At the transition-state theory on rev-vdW-DF2//r²SCAN+rVV10 level, the reaction [C4H9O3P]H* + Hf(MeCp)2Me(OMe) → [C4H9O3P]Hf(MeCp)2(OMe)* + CH4 (Hf(MeCp)2Me(OMe) = methoxo(methyl)bis(methylcyclopentadienyl)hafnium) at a full inhibitor layer of butylphosphonic acid (bound by BuPO3H2 + OH* → PC4H10O3* + H2O; 3.4 per nm²), less one molecule per cell, on amorphous SiO₂ with 4.1 OH/nm² (supercell area 1.45 nm², p_gas = 10 Pa) (remark: not checked against measurements; from a constrained structure, not a true saddle; one patch of a glass that a learned potential made; the slab has a lower form; the true top may be higher; with estimated vibrations) shows a log10 of the net rate per site in s⁻¹, ignoring competing reactions (150 °C) of -3.4, a log10 of the net rate per site in s⁻¹, ignoring competing reactions (250 °C) of -3.4 and a log10 of the net rate per site in s⁻¹, ignoring competing reactions (350 °C) of -3.5.
At the transition-state theory on optB88-vdW//r²SCAN+rVV10 level, the reaction [C4H9S]* + RuCpEt(CO)2 → Et* + [C4H9S]Ru(C5H5)(CO)2 (RuCpEt(CO)2 = dicarbonyl(cyclopentadienyl)(ethyl)ruthenium) at a full inhibitor layer of butanethiol (bound by BuSH → C4H9S* + ½ H2; 5.7 per nm²) on bare Ru(0001) (1.57 nm² cell, gas at 10 Pa) (remark: not checked against measurements; from a constrained structure, not a true saddle; the final products' energy is unknown; with estimated vibrations) shows a log10 of the net rate per site in s⁻¹, ignoring competing reactions (150 °C) of -68.6, a log10 of the net rate per site in s⁻¹, ignoring competing reactions (250 °C) of -56.0 and a log10 of the net rate per site in s⁻¹, ignoring competing reactions (350 °C) of -47.5.
According to transition-state theory on optB88-vdW//r²SCAN+rVV10, the reaction Mo(CO)6 → Mo(CO)6* (between the inhibitors) at a full inhibitor layer of ethanol (bound by EtOH → C2H5O* + ½ H2; 6.7 per nm²) on bare W(110) (1.48 nm² cell, gas at 10 Pa) (remark: not checked against measurements; from a constrained structure, not a true saddle; the inhibitors move aside, over an unknown barrier; the top may be a constrained point on the way into the layer; with estimated vibrations) has a log10 of the net rate per site in s⁻¹, ignoring competing reactions (150 °C) of -29.8, a log10 of the net rate per site in s⁻¹, ignoring competing reactions (250 °C) of -24.6 and a log10 of the net rate per site in s⁻¹, ignoring competing reactions (350 °C) of -20.9.
According to transition-state theory on HSE06-D3(BJ)//r²SCAN+rVV10, the reaction [C4H9O3P]H* + Hf(NMe2)4 → [C4H9O3P]Hf(NMe2)3* + HNMe2 (Hf(NMe2)4 = tetrakis(dimethylamido)hafnium) at a full inhibitor layer of butylphosphonic acid (bound by BuPO3H2 + OH* → PC4H10O3* + H2O; 5.4 per nm²), less one molecule per cell, on amorphous Al₂O₃ with 7.2 OH/nm² (supercell area 1.11 nm², p_gas = 10 Pa) (remark: not checked against measurements; an upper limit; one patch of a glass that a learned potential made; the reference layer relaxed to a lower form; the slab has a lower form; with estimated vibrations) has a log10 of the net rate per site in s⁻¹, ignoring competing reactions (150 °C) of 4.1, a log10 of the net rate per site in s⁻¹, ignoring competing reactions (250 °C) of 4.1 and a log10 of the net rate per site in s⁻¹, ignoring competing reactions (350 °C) of 4.0.
According to transition-state theory on HSE06-D3(BJ)//r²SCAN+rVV10, the reaction C2H2N3* + H* → triazole at a full inhibitor layer of 1,2,4-triazole (bound by triazole + NH2* → C2H2N3* + NH3; 3.4 per nm²) on NH₂/NH-terminated amorphous Si₃N₄ (4.3 NH₂/nm², 4.3 NH/nm²) (simulation cell cross-section 1.16 nm²) (remark: r2SCAN+rVV10 missed its lab check on layers' densities and losses; a higher saddle may lie on the way; its edge-sharing tetrahedra may be unusually reactive; one patch of a glass that a learned potential made; the loss may only thin the layer; the slab has a lower form) has a log10 of the net rate per site in s⁻¹, ignoring competing reactions (150 °C) of -27.4, a log10 of the net rate per site in s⁻¹, ignoring competing reactions (250 °C) of -18.8, a log10 of the net rate per site in s⁻¹, ignoring competing reactions (350 °C) of -13.0 and a log10 of the net rate per site in s⁻¹, ignoring competing reactions (450 °C) of -8.8.
According to transition-state theory on ωB97M-V//r²SCAN+rVV10, the reaction O-H* + Hf(MeCp)2Me(OMe) → O-Hf(MeCp)2Me* + MeOH (Hf(MeCp)2Me(OMe) = methoxo(methyl)bis(methylcyclopentadienyl)hafnium) at a full inhibitor layer of acetylacetone (enol) (bound by Hacac + OH* → C5H7O2* + H2O; 3.3 per nm²) on amorphous HfO₂ with 6.7 OH/nm² (supercell area 1.19 nm², p_gas = 10 Pa) (remark: not checked against measurements; a higher saddle may lie on the way; a lower path may exist; a spectator ligand has slipped on or left its metal; a surface atom is drawn up, over an unknown barrier; an unconfirmed saddle; one patch of a glass that a learned potential made; with estimated vibrations) has a log10 of the net rate per site in s⁻¹, ignoring competing reactions (150 °C) of -37.3, a log10 of the net rate per site in s⁻¹, ignoring competing reactions (250 °C) of -30.9 and a log10 of the net rate per site in s⁻¹, ignoring competing reactions (350 °C) of -26.6.
At the transition-state theory on r²SCAN+rVV10 level, the reaction [C4H7O]* + MoO2Cl2 → Cl* + [C4H7O]MoO2Cl* at a full inhibitor layer of butanal (bound by butanal → C4H7O* + ½ H2; 5.6 per nm²) on clean TiN(100) surface (supercell area 1.78 nm², p_gas = 10 Pa) (remark: not checked against measurements; from a constrained structure, not a true saddle; the product can fall back, so it assumes a further step that takes 1 s; the top may be a constrained point on the way into the layer; with estimated vibrations) shows a log10 of the net rate per site in s⁻¹, ignoring competing reactions (250 °C) of -6.1, a log10 of the net rate per site in s⁻¹, ignoring competing reactions (400 °C) of -4.9 and a log10 of the net rate per site in s⁻¹, ignoring competing reactions (550 °C) of -4.9.
According to transition-state theory on optB88-vdW//r²SCAN+rVV10, the reaction O-H* + MoCp2H2 → O-MoH2(C5H5)* + CpH (MoCp2H2 = bis(cyclopentadienyl)dihydridomolybdenum) on hydroxylated m-ZrO₂(1̄11) slab carrying 4.5 bridging OH per nm² (supercell area 1.33 nm², p_gas = 10 Pa) (remark: r2SCAN+rVV10 missed its lab check on sticking probabilities; includes a rearrangement of the surface) has a log10 of the net rate per site in s⁻¹, ignoring competing reactions (150 °C) of -5.7, a log10 of the net rate per site in s⁻¹, ignoring competing reactions (250 °C) of -4.8, a log10 of the net rate per site in s⁻¹, ignoring competing reactions (350 °C) of -4.1 and a log10 of the net rate per site in s⁻¹, ignoring competing reactions (450 °C) of -3.6.
According to transition-state theory on rev-vdW-DF2//r²SCAN+rVV10, the reaction HfCp(NMe2)3 → C11H22HfN3* + H* (by C-H scission; HfCp(NMe2)3 = (cyclopentadienyl)tris(dimethylamido)hafnium) at a full inhibitor layer of ethanol (bound by EtOH → C2H5O* + ½ H2; 4.7 per nm²) on bare (111) face of copper (supercell area 1.48 nm², p_gas = 10 Pa) (remark: not checked against measurements; a product has no bond to the surface, and might desorb; assumes that the H is carried off; the inhibitors move aside, over an unknown barrier; with estimated vibrations) has a log10 of the net rate per site in s⁻¹, ignoring competing reactions (150 °C) of -12.0, a log10 of the net rate per site in s⁻¹, ignoring competing reactions (250 °C) of -10.2 and a log10 of the net rate per site in s⁻¹, ignoring competing reactions (350 °C) of -9.0.